DFT results

r2SCAN+SOC gives Ba3Cu2IrRh3Sn6 (F222, orthorhombic) (remark: doubtful: it includes the strain energy of another functional's geometry) an alloy formation enthalpy from the I-4m2 parent compounds BaRhIrSn2 and BaRhCuSn2 of -2.765 meV/atom.